Relaxed structures from a DFT study of an O vacancy near the interface of SiO2 on the polar faces of Al0.25Ga0.75N

They can include metastable forms and reference structures, such as a clean host or a free molecule. Learned potentials proposed many of the starting structures, and made any amorphous part.

A reaction's end (Al20Ga59H8N75O72Si33), relaxed in HSE06:
267
Lattice="11.4786 0 0 -0.4415 11.4701 0 0.8757 -0.6175 24.9292" pbc="T T T"
N 8.469 7.182 0.496
N 2.273 8.839 0.452
N 4.593 11.06 0.593
N 9.372 4.16 0.687
N 6.211 4.896 0.748
N 3.267 5.718 0.723
N 0.133 6.447 0.707
N 5.397 7.932 0.691
N 10.728 9.564 0.847
N 7.754 10.319 0.847
N 1.848 0.412 0.877
N 10.341 1.138 0.934
N 7.19 1.907 0.874
N 1.005 3.396 0.853
N 4.101 2.7 0.963
Ga 7.998 5.41 1.248
Ga 10.266 7.714 1.232
Ga 4.065 9.298 1.216
Ga 6.762 0.085 1.346
Ga 3.714 0.85 1.31
Ga 11.124 4.701 1.335
Ga 1.893 7.033 1.266
Ga 7.189 8.512 1.306
Al 1.024 10.064 1.284
Ga 8.978 2.397 1.402
Ga 2.756 3.979 1.43
Al 4.989 6.175 1.378
Al 9.457 10.857 1.43
Al 0.562 1.658 1.457
Ga 5.875 3.175 1.503
N 7.996 5.456 3.235
N 10.241 7.725 3.21
N 4.071 9.232 3.216
N 1.069 9.987 3.2
N 6.734 0.095 3.296
N 3.692 0.863 3.284
N 0.593 1.653 3.32
N 8.935 2.416 3.344
N 11.134 4.698 3.279
N 4.97 6.226 3.278
N 1.94 7.019 3.253
N 7.121 8.489 3.252
N 9.409 10.8 3.304
N 5.869 3.217 3.413
N 2.772 4.008 3.362
Ga 1.917 0.334 3.866
Ga 10.287 1.134 3.909
Ga 4.082 2.663 3.945
Ga 0.995 3.448 3.938
Ga 9.355 4.222 3.913
Al 6.282 4.986 3.918
Al 3.227 5.757 3.911
Ga 0.134 6.486 3.867
Ga 8.475 7.227 3.879
Al 5.384 7.995 3.862
Al 2.351 8.763 3.878
Ga 10.748 9.506 3.85
Ga 7.62 10.28 3.898
Ga 4.533 11.025 3.91
Ga 7.169 1.883 3.953
N 1.898 0.348 5.812
N 10.275 1.131 5.844
N 6.28 4.987 5.814
N 3.194 5.766 5.816
N 0.154 6.457 5.841
N 8.477 7.253 5.826
N 5.369 8.035 5.774
N 2.367 8.746 5.806
N 10.735 9.519 5.8
N 7.141 1.855 5.884
N 4.066 2.66 5.886
N 0.957 3.458 5.867
N 9.401 4.234 5.858
N 7.572 10.319 5.853
N 4.546 11.014 5.876
Ga 0.578 1.637 6.44
Ga 8.93 2.419 6.421
Al 11.144 4.704 6.444
Al 1.891 6.995 6.423
Ga 10.258 7.739 6.423
Ga 1.023 10.039 6.434
Ga 9.382 10.796 6.401
Al 6.712 0.103 6.452
Ga 3.655 0.851 6.475
Ga 5.848 3.201 6.48
Ga 2.736 3.972 6.46
Ga 8.035 5.476 6.507
Ga 4.969 6.26 6.507
Ga 7.131 8.512 6.471
Al 4.1 9.261 6.453
N 6.693 0.133 8.339
N 8.913 2.415 8.334
N 11.141 4.67 8.33
N 1.894 6.983 8.33
N 9.377 10.79 8.335
N 3.618 0.896 8.435
N 0.605 1.595 8.38
N 5.808 3.245 8.434
N 2.759 3.936 8.4
N 10.223 7.752 8.361
N 7.091 8.487 8.432
N 4.135 9.238 8.377
N 1.025 10.1 8.403
N 7.985 5.458 8.46
N 5.016 6.263 8.506
Ga 10.255 1.142 8.883
Al 4.066 2.691 8.941
Ga 0.08 6.468 8.919
Ga 2.342 8.776 8.941
Ga 7.579 10.302 8.923
Al 1.893 0.386 9.018
Ga 7.152 1.925 8.996
Ga 0.983 3.393 9.042
Ga 9.365 4.182 9.002
Ga 3.232 5.701 9.045
Ga 10.711 9.523 8.957
Ga 4.516 11.052 9.023
Al 6.274 4.963 9.135
Ga 8.464 7.251 9.094
Al 5.397 8.023 9.164
N 10.225 1.162 10.777
N 4.029 2.725 10.784
N 11.595 6.492 10.833
N 7.607 10.335 10.829
N 7.197 1.934 10.936
N 9.382 4.12 10.914
N 2.3 8.727 10.911
N 10.714 9.556 10.917
N 1.897 0.394 10.983
N 0.93 3.288 10.998
N 3.161 5.743 11.036
N 8.49 7.259 11.042
N 4.489 11.034 11.009
N 6.272 4.939 11.096
Al 1.825 6.97 11.202
N 5.356 8.103 11.162
Ga 9.376 10.849 11.261
Ga 3.729 0.982 11.439
Ga 1.008 10.054 11.431
Ga 6.745 0.145 11.526
Al 8.954 2.38 11.518
Ga 11.148 4.681 11.501
Al 0.428 1.512 11.563
Ga 5.772 3.089 11.58
Ga 2.692 3.892 11.661
Ga 8.117 5.42 11.663
Ga 10.284 7.748 11.697
Ga 7.248 8.623 11.714
Al 3.947 9.334 11.716
Ga 4.954 6.241 11.805
O 5.104 2.017 13.042
O 11.423 0.667 13.067
O 9.236 2.097 13.199
H 2.763 3.757 13.182
O 11.371 5.171 13.227
H 10.624 7.889 13.19
O 7.013 -0.033 13.279
O 7.989 9.217 13.326
O 3.082 9.572 13.254
H 0.401 10.475 13.342
O 8.689 5.279 13.371
H 0.733 9.775 13.381
O 5.012 6.112 13.632
Si 10.051 0.933 13.977
Si 7.746 10.658 14.058
Si 10.082 5.235 14.177
Si 5.245 2.203 14.662
Si 3.199 9.156 14.829
O 6.403 3.354 14.862
O 3.261 7.563 14.918
Si 4.215 6.268 15.025
O 3.762 2.575 15.198
O 10.194 3.975 15.176
O 3.125 5.083 15.222
O 10.104 6.531 15.18
O 4.607 9.79 15.221
O 10.637 1.433 15.413
O 5.641 0.904 15.512
O 1.198 3.168 15.63
O 7.095 10.523 15.555
Si 2.735 3.644 15.831
O 1.958 9.553 15.825
Si 11.103 2.905 15.941
Si 5.553 10.864 15.939
O 7.823 5.494 15.962
Si 7.185 3.98 16.143
Si 8.995 6.61 16.335
O 5.178 6.432 16.354
O 8.68 8.202 16.596
O 10.954 9.626 16.678
O 8.217 2.909 16.773
Si 1.024 9.385 17.16
O 6.03 4.156 17.268
O 2.971 3.737 17.407
Si 9.515 9.342 17.409
O 10.71 3.013 17.523
O 5.188 10.646 17.483
Si 5.682 5.669 17.72
O 8.621 10.664 17.736
O 9.551 6.122 17.774
O 1.131 7.939 17.935
Si 9.184 2.899 18.088
O 1.485 10.54 18.222
O 7.003 6.197 18.551
Si 3.167 4.584 18.746
O 4.442 5.588 18.736
O 9.05 1.533 18.915
O 9.958 8.866 18.897
Si 5.514 -0.424 19.03
O 1.886 5.543 18.967
Si 8.524 5.709 18.956
Si 8.564 0.011 19.069
O 8.698 4.099 19.081
O 4.564 0.886 19.186
Si 1.45 7.063 19.288
O 7.007 0.011 19.407
Si 1.753 -0.38 19.746
O 3.428 3.425 19.824
O 4.554 9.724 19.843
O 2.143 1.174 19.946
O 2.681 7.814 20.017
Si 3.619 1.852 20.099
Si 10.052 9.797 20.227
O 11.275 10.835 20.198
O 9 6.437 20.312
O 11.663 6.857 20.308
O 8.765 10.74 20.358
Si 3.34 9.107 20.729
O 2.23 10.275 20.789
Si 10.267 7.087 21.085
O 10.15 8.676 21.363
O 4.32 1.908 21.547
O 5.763 -0.245 22.12
O 3.65 8.664 22.268
Si 5.227 1.167 22.629
O 10.127 6.447 22.604
O 5.34 4.201 23.233
O 6.152 8.634 23.17
O 11.474 4.263 23.3
O 2.744 4.71 23.347
O 1.552 7.312 23.251
O 6.419 1.945 23.405
O 10.179 1.919 23.389
O 8.764 4.105 23.388
O 7.397 6.26 23.404
O 1.529 0.878 23.518
Ga 6.001 10.367 23.538
O 8.183 -0.563 23.588
O 4.672 6.612 23.55
O 8.733 8.332 23.56
Si 2.687 8.383 23.559
O 10.317 10.353 23.645
Ga 7.003 3.725 23.73
Ga 1.178 5.572 23.681
Si 8.953 6.749 23.682
O 1.991 9.865 23.678
O 4.108 0.655 23.765
Si 10.191 3.463 23.8
Si 4.192 5.082 23.85
Si 6.143 7.233 23.844
Ga 11.26 0.597 23.881
Si 2.696 -0.057 24.049
Si 8.845 9.855 24.008
H 8.023 1.262 24.78
H 1.91 2.76 24.759
H 11.551 9.046 24.757
H 5.072 2.125 24.88

A reaction's end (Al20Ga59H8N75O72Si33), relaxed in HSE06:
267
Lattice="11.4786 0 0 -0.4415 11.4701 0 0.8757 -0.6175 24.9292" pbc="T T T"
N 8.518 7.182 0.517
N 2.337 8.84 0.476
N 4.665 11.078 0.605
N 9.446 4.162 0.701
N 3.335 5.722 0.74
N 0.199 6.445 0.736
N 5.448 7.952 0.712
N 6.274 4.9 0.759
N 1.929 0.425 0.903
N 10.419 1.138 0.946
N 7.272 1.915 0.881
N 1.081 3.399 0.87
N 10.795 9.569 0.869
N 7.826 10.344 0.883
N 4.181 2.698 0.959
Ga 10.335 7.718 1.249
Ga 4.131 9.319 1.238
Ga 3.794 0.856 1.333
Ga 8.068 5.407 1.263
Ga 1.963 7.039 1.287
Ga 7.254 8.529 1.326
Al 1.096 10.072 1.298
Ga 6.831 0.1 1.369
Ga 9.062 2.399 1.422
Ga 2.838 3.976 1.438
Ga 11.199 4.7 1.36
Al 5.062 6.185 1.389
Al 0.639 1.663 1.478
Ga 5.955 3.178 1.51
Al 9.536 10.864 1.46
N 8.103 5.457 3.25
N 10.341 7.733 3.227
N 4.173 9.244 3.24
N 1.169 9.993 3.217
N 6.839 0.103 3.319
N 3.795 0.866 3.305
N 0.693 1.657 3.34
N 11.236 4.701 3.303
N 5.073 6.233 3.291
N 2.038 7.028 3.268
N 7.225 8.497 3.273
N 9.516 10.808 3.33
N 9.043 2.416 3.364
N 5.977 3.214 3.419
N 2.877 4.008 3.371
Ga 2.018 0.339 3.885
Ga 10.394 1.137 3.945
Ga 9.461 4.22 3.938
Al 6.391 4.984 3.92
Al 3.328 5.763 3.911
Ga 0.235 6.495 3.882
Ga 8.583 7.23 3.896
Al 5.49 8.004 3.877
Al 2.455 8.774 3.896
Ga 10.853 9.512 3.876
Ga 7.731 10.29 3.918
Ga 4.644 11.033 3.937
Ga 7.281 1.887 3.978
Ga 4.193 2.667 3.956
Ga 1.1 3.449 3.958
N 2.029 0.353 5.83
N 6.419 4.976 5.811
N 3.315 5.776 5.81
N 8.619 7.254 5.846
N 5.506 8.043 5.792
N 2.499 8.758 5.824
N 10.867 9.527 5.825
N 10.413 1.129 5.88
N 7.287 1.852 5.912
N 4.207 2.663 5.894
N 1.085 3.461 5.888
N 9.533 4.227 5.884
N 0.282 6.47 5.853
N 7.72 10.327 5.872
N 4.693 11.022 5.905
Ga 2.876 3.978 6.449
Al 2.02 7.006 6.43
Al 6.87 0.101 6.486
Ga 3.788 0.856 6.482
Ga 0.716 1.637 6.478
Ga 9.074 2.411 6.471
Ga 5.993 3.194 6.493
Al 11.277 4.722 6.455
Ga 8.168 5.475 6.516
Ga 5.101 6.247 6.473
Ga 10.401 7.752 6.463
Ga 7.285 8.526 6.478
Al 4.236 9.271 6.467
Ga 1.152 10.047 6.465
Ga 9.525 10.797 6.457
N 11.292 4.708 8.337
N 2.042 7.002 8.338
N 6.896 0.12 8.383
N 3.785 0.898 8.436
N 0.78 1.6 8.421
N 9.089 2.398 8.393
N 5.983 3.223 8.449
N 2.931 3.95 8.377
N 5.173 6.23 8.447
N 10.396 7.777 8.405
N 7.281 8.502 8.433
N 4.3 9.249 8.404
N 1.184 10.108 8.428
N 9.551 10.79 8.394
N 8.137 5.452 8.467
Al 4.223 2.693 8.934
Ga 10.442 1.126 8.966
Ga 1.151 3.436 9.002
Ga 9.532 4.186 9.012
Ga 3.385 5.718 9.023
Ga 0.243 6.492 8.974
Al 5.588 7.968 9.049
Ga 2.484 8.789 8.952
Ga 7.78 10.296 9.027
Ga 4.702 11.097 9.008
Al 2.076 0.375 9.073
Ga 7.324 1.91 9.051
Al 6.422 4.95 9.127
Ga 8.638 7.244 9.091
Ga 10.89 9.547 9.066
N 4.196 2.73 10.762
N 10.472 1.162 10.872
N 1.129 3.404 10.926
N 9.557 4.126 10.918
N 0.305 6.542 10.909
N 2.547 8.757 10.944
N 2.117 0.39 11.017
N 7.371 1.902 11.017
N 3.325 5.772 10.989
N 8.661 7.232 11.024
N 5.553 7.997 10.981
N 10.939 9.579 11.022
N 7.842 10.3 10.964
N 4.71 11.05 11.017
N 6.405 4.923 11.094
Al 4.282 9.28 11.242
Al 2.025 7.016 11.258
Ga 3.917 1.005 11.545
Al 0.738 1.649 11.491
Al 9.151 2.39 11.535
Ga 11.314 4.715 11.536
Ga 9.604 10.87 11.481
Ga 5.918 3.07 11.561
Ga 2.879 3.938 11.612
Ga 8.255 5.406 11.636
Ga 6.967 0.106 11.665
Ga 10.441 7.771 11.742
Ga 7.357 8.518 11.658
Ga 1.229 10.059 11.694
Ga 5.077 6.214 11.801
O 5.034 1.875 13.004
H 2.939 3.875 13.133
O 0.554 1.469 13.194
O 9.391 2.08 13.216
O 11.348 5.135 13.291
H 10.455 7.887 13.271
H 10.252 -0.252 13.362
O 7.146 -0.153 13.424
O 8.657 5.151 13.365
O 7.161 8.685 13.444
O 1.479 9.529 13.419
O 4.896 6.124 13.624
Si 10.59 1.236 13.841
Si 10.029 5.181 14.2
Si 7.135 10.043 14.32
O 3.155 7.777 14.548
Si 5.058 2.218 14.616
O 6.234 3.353 14.724
Si 2.433 9.233 14.671
O 3.602 10.37 14.659
Si 4.005 6.433 14.937
H 8.464 10.29 14.893
O 3.595 2.73 15.075
O 10.089 3.946 15.236
O 2.89 5.261 15.204
O 9.971 6.493 15.181
O 10.708 1.41 15.438
O 5.417 0.946 15.53
O 6.047 9.962 15.531
O 1.063 3.295 15.782
Si 2.605 3.783 15.81
O 7.597 5.535 15.824
Si 4.715 10.836 15.753
Si 10.995 2.912 16.047
Si 6.956 4.039 16.013
O 1.687 9.306 16.081
Si 8.79 6.58 16.263
O 4.862 6.595 16.353
O 8.419 8.154 16.498
O 7.977 2.979 16.668
O 10.69 9.575 16.653
O 5.756 4.255 17.079
O 4.174 10.568 17.248
Si 0.677 9.3 17.311
Si 9.222 9.322 17.293
O 2.949 3.789 17.368
O 8.321 10.654 17.486
O 10.437 2.918 17.58
Si 5.414 5.732 17.65
O 9.294 6.079 17.72
Si 8.86 2.87 18.025
O 0.769 7.859 18.065
O 1.089 10.482 18.362
O 6.762 6.209 18.471
O 6.556 -0.235 18.842
Si 8.136 -0.069 18.799
O 8.553 1.482 18.769
Si 2.983 4.557 18.764
O 4.255 5.567 18.764
O 9.616 8.895 18.812
Si 4.538 10.975 18.769
Si 8.261 5.682 18.901
O 8.395 4.065 19.031
O 1.659 5.464 18.976
O 4.238 0.908 19.095
Si 1.197 6.967 19.349
O 3.122 3.36 19.831
O 4.114 9.753 19.757
Si 1.382 -0.459 19.896
Si 3.373 1.798 20.138
O 2.457 7.683 20.062
O 8.296 10.703 20.139
O 1.915 1.051 20.154
Si 9.633 9.809 20.154
O 8.751 6.372 20.274
O 10.86 10.858 20.281
O 11.414 6.809 20.359
Si 3.034 9.034 20.727
O 1.796 10.067 20.889
Si 9.989 7.069 21.049
O 9.736 8.658 21.269
O 4.249 1.859 21.499
O 5.815 -0.23 22.073
O 3.571 8.647 22.216
Si 5.227 1.169 22.568
O 9.996 6.448 22.566
O 5.383 4.247 23.225
O 6.116 8.66 23.185
O 6.41 1.971 23.339
O 11.481 4.317 23.292
O 1.551 7.321 23.311
O 10.258 1.924 23.4
O 8.794 4.082 23.415
O 2.781 4.707 23.376
O 7.38 6.264 23.439
O 1.589 0.87 23.538
Ga 6.044 10.408 23.518
O 8.235 -0.554 23.599
O 4.666 6.646 23.581
O 8.703 8.338 23.647
Si 2.716 8.371 23.584
O 10.362 10.339 23.643
O 4.165 0.636 23.749
Ga 7.029 3.726 23.728
Ga 1.218 5.572 23.707
Si 8.929 6.753 23.727
O 2.042 9.859 23.743
Si 10.237 3.468 23.812
Ga 11.32 0.583 23.893
Si 4.229 5.098 23.869
Si 6.145 7.263 23.868
Si 8.891 9.867 24.044
Si 2.757 -0.058 24.077
H 8.123 1.262 24.787
H 1.983 2.761 24.776
H 11.619 9.049 24.779
H 5.154 2.106 24.875

A reaction's end (Al20Ga59H6N75O72Si33), relaxed in HSE06:
265
Lattice="11.4786 0 0 -0.4415 11.4701 0 0.8757 -0.6175 24.9292" pbc="T T T"
N 8.502 7.184 0.501
N 2.31 8.843 0.463
N 4.633 11.07 0.602
N 9.411 4.164 0.699
N 3.304 5.723 0.737
N 0.171 6.451 0.725
N 5.43 7.941 0.704
N 6.246 4.9 0.759
N 1.893 0.42 0.884
N 10.381 1.14 0.944
N 7.231 1.913 0.884
N 1.044 3.4 0.864
N 10.766 9.571 0.86
N 7.794 10.33 0.862
N 4.143 2.701 0.964
Ga 10.303 7.719 1.246
Ga 4.103 9.308 1.231
Ga 3.757 0.855 1.326
Ga 8.036 5.415 1.261
Ga 1.931 7.039 1.284
Ga 7.229 8.52 1.318
Al 1.065 10.07 1.294
Ga 6.801 0.092 1.362
Ga 9.021 2.401 1.419
Ga 2.798 3.98 1.44
Ga 11.164 4.704 1.351
Al 5.028 6.181 1.391
Al 0.603 1.662 1.469
Ga 5.916 3.18 1.515
Al 9.497 10.862 1.45
N 8.044 5.463 3.249
N 10.286 7.729 3.224
N 4.12 9.239 3.232
N 1.118 9.991 3.21
N 6.784 0.099 3.311
N 3.742 0.867 3.297
N 0.64 1.655 3.33
N 11.181 4.702 3.294
N 5.018 6.231 3.291
N 1.986 7.023 3.269
N 7.171 8.495 3.265
N 9.457 10.805 3.322
N 8.984 2.419 3.361
N 5.918 3.22 3.425
N 2.821 4.01 3.372
Ga 1.966 0.338 3.878
Ga 10.337 1.136 3.932
Ga 9.403 4.227 3.929
Al 6.331 4.99 3.932
Al 3.276 5.76 3.922
Ga 0.178 6.491 3.883
Ga 8.523 7.234 3.901
Al 5.437 8.001 3.877
Al 2.4 8.769 3.893
Ga 10.798 9.509 3.866
Ga 7.67 10.285 3.92
Ga 4.585 11.031 3.93
Ga 7.217 1.884 3.971
Ga 4.131 2.666 3.96
Ga 1.043 3.45 3.951
N 1.958 0.351 5.82
N 6.339 4.99 5.828
N 3.251 5.767 5.825
N 5.434 8.042 5.789
N 2.425 8.75 5.82
N 10.796 9.521 5.813
N 10.334 1.131 5.866
N 7.195 1.853 5.902
N 4.121 2.661 5.9
N 1.009 3.459 5.879
N 9.454 4.239 5.873
N 0.203 6.46 5.857
N 8.534 7.263 5.852
N 7.635 10.324 5.875
N 4.611 11.021 5.895
Ga 8.985 2.422 6.434
Al 1.945 6.994 6.428
Ga 9.447 10.791 6.434
Al 6.778 0.1 6.487
Ga 3.711 0.851 6.493
Ga 0.642 1.636 6.459
Ga 5.905 3.204 6.492
Ga 2.789 3.973 6.47
Al 11.198 4.705 6.461
Ga 8.093 5.484 6.526
Ga 5.027 6.267 6.513
Ga 10.318 7.75 6.455
Ga 7.192 8.526 6.509
Al 4.164 9.268 6.463
Ga 1.079 10.046 6.451
N 8.969 2.418 8.343
N 11.2 4.665 8.349
N 1.95 6.972 8.33
N 6.776 0.122 8.382
N 0.681 1.589 8.398
N 5.869 3.249 8.444
N 2.814 3.932 8.408
N 10.295 7.769 8.397
N 4.209 9.246 8.379
N 1.101 10.108 8.413
N 9.466 10.781 8.365
N 3.685 0.893 8.453
N 8.049 5.47 8.481
N 5.079 6.273 8.511
N 7.162 8.509 8.477
Ga 10.321 1.143 8.884
Al 4.124 2.69 8.946
Ga 0.137 6.466 8.935
Ga 2.41 8.772 8.913
Ga 7.212 1.927 9.011
Ga 9.423 4.18 9.017
Ga 3.297 5.697 9.037
Ga 10.811 9.535 9.032
Ga 7.689 10.314 9.009
Ga 4.584 11.057 9.042
Al 1.967 0.38 9.063
Ga 1.04 3.383 9.063
Al 6.332 4.971 9.139
Ga 8.534 7.266 9.122
Al 5.46 8.034 9.178
N 10.29 1.197 10.752
N 4.085 2.736 10.78
N 2.402 8.688 10.845
N 9.431 4.121 10.93
N 0.182 6.478 10.856
N 7.768 10.359 10.929
N 7.243 1.936 10.955
N 0.983 3.267 11.033
N 3.226 5.729 11.022
N 10.878 9.558 11.001
N 4.553 11.039 11.034
N 1.977 0.393 11.053
N 6.322 4.95 11.099
N 8.562 7.276 11.071
Al 1.899 6.958 11.162
N 5.409 8.119 11.194
Ga 9.574 10.897 11.427
Ga 6.832 0.137 11.55
Ga 3.816 1.014 11.519
Al 9.01 2.374 11.518
Ga 11.203 4.67 11.517
Al 0.465 1.468 11.567
Ga 5.819 3.098 11.564
Ga 1.198 10.026 11.581
Ga 2.75 3.893 11.656
Ga 8.166 5.431 11.653
Ga 10.372 7.753 11.728
Al 3.973 9.346 11.661
Ga 4.998 6.243 11.809
Ga 7.317 8.634 11.759
O 11.208 0.342 12.961
O 5.045 1.975 13.021
O 2.638 9.715 13.107
O 9.237 2.008 13.196
H 2.817 3.804 13.18
H 10.654 7.876 13.238
O 6.965 -0.024 13.321
O 11.367 5.144 13.252
O 8.672 5.262 13.373
O 7.869 9.162 13.451
O 4.985 6.071 13.638
Si 9.963 0.812 14.014
Si 10.062 5.215 14.175
Si 7.624 10.611 14.151
Si 5.176 2.258 14.632
O 3.26 7.69 14.661
Si 2.968 9.265 14.683
O 6.353 3.396 14.756
O 4.341 10.06 14.887
Si 4.134 6.354 14.974
O 3.704 2.705 15.13
O 10.119 3.934 15.152
O 2.996 5.22 15.236
O 10.086 6.505 15.185
O 10.707 1.395 15.34
O 5.564 1.012 15.565
O 1.138 3.222 15.609
O 6.853 10.467 15.596
Si 2.663 3.739 15.799
O 1.855 9.537 15.822
Si 11.055 2.886 15.908
O 7.739 5.548 15.896
Si 5.316 10.909 15.854
Si 7.099 4.039 16.053
O 5.04 6.554 16.344
Si 8.933 6.625 16.289
O 8.615 8.216 16.524
O 10.898 9.604 16.638
O 8.111 2.961 16.703
O 5.906 4.229 17.136
Si 0.944 9.37 17.166
Si 9.454 9.343 17.344
O 4.793 10.555 17.337
O 2.909 3.766 17.373
O 10.607 2.96 17.479
O 8.605 10.7 17.607
Si 5.574 5.721 17.666
O 9.456 6.142 17.742
O 1.071 7.92 17.924
Si 9.066 2.908 18.022
O 1.388 10.523 18.235
O 6.907 6.211 18.501
Si 3.093 4.577 18.735
O 4.362 5.588 18.714
O 8.86 1.542 18.834
O 9.859 8.878 18.844
Si 8.447 -0.004 18.924
Si 8.426 5.719 18.916
Si 4.893 10.989 18.888
O 8.603 4.108 19.023
O 1.799 5.517 18.976
O 6.873 -0.116 19.111
O 4.47 0.873 19.123
Si 1.37 7.043 19.282
Si 1.651 -0.406 19.767
O 3.351 3.396 19.792
O 4.424 9.715 19.793
O 2.085 1.134 19.991
O 2.608 7.768 20.02
Si 3.563 1.826 20.084
Si 9.92 9.813 20.175
O 8.622 10.751 20.241
O 11.156 10.841 20.188
O 8.905 6.428 20.282
O 11.565 6.884 20.278
Si 3.251 9.075 20.717
O 2.103 10.207 20.799
Si 10.165 7.099 21.05
O 9.992 8.689 21.311
O 4.333 1.887 21.499
O 5.801 -0.243 22.102
O 3.636 8.649 22.241
Si 5.248 1.169 22.597
O 10.086 6.458 22.567
O 5.366 4.216 23.239
O 6.151 8.646 23.183
O 11.485 4.297 23.303
O 1.563 7.321 23.274
O 10.225 1.929 23.396
O 6.436 1.958 23.372
O 8.789 4.105 23.403
O 2.771 4.714 23.362
O 7.404 6.266 23.416
O 1.562 0.878 23.527
Ga 6.032 10.386 23.538
O 8.217 -0.557 23.594
O 4.685 6.626 23.567
O 8.738 8.337 23.592
Si 2.714 8.382 23.567
O 10.348 10.353 23.641
O 4.139 0.664 23.745
Ga 7.025 3.728 23.737
Ga 1.208 5.579 23.7
Si 8.96 6.752 23.692
O 2.034 9.87 23.693
Si 10.22 3.472 23.812
Ga 11.293 0.596 23.893
Si 4.218 5.09 23.865
Si 6.158 7.247 23.86
Si 8.877 9.862 24.024
Si 2.735 -0.05 24.056
H 8.07 1.266 24.79
H 1.949 2.764 24.77
H 11.587 9.052 24.77
H 5.113 2.119 24.881
